{"formula": "BaPbSSe", "sg": "R3m", "case": "(11-20) surface, 9.0 Å film", "xc": "DFT (PBEsol)", "remark": "doubtful: it includes the strain energy of another functional's geometry", "surface energy γ [J m-2]": 0.4}
{"formula": "FeCoPd2", "sg": "Pmmm", "case": "(1 1 0) slab, 4.4 Å thin film", "xc": "r2SCAN meta-GGA", "work function Φ [eV]": 4.7}
{"formula": "Na3BN2", "sg": "P2_1/c", "case": "germanium incorporated on the boron sublattice (Ge_B), on 1 of 4 sublattice sites", "xc": "PBE+D3(BJ)", "net spin magnetization integrated over the cell [Bohr magnetons]": 0.999, "largest local magnetic moment (spin contribution) [Bohr magnetons]": 0.350}
{"formula": "Ti3MoN2", "sg": "Imm2", "case": "(1 0 0) slab, 8.2 Å thin film", "xc": "DFT-LDA", "mean NN distance [Å]": 1.998, "film thickness (nucleus to nucleus) [Å]": 6.503, "closest atom–atom distance [Å]": 1.963}